Calculated properties

Within r2SCAN+D3(BJ), As$_{4}$O$_{7}$ in P$\bar{1}$ is found to have a volume of 13 Å³ per atom.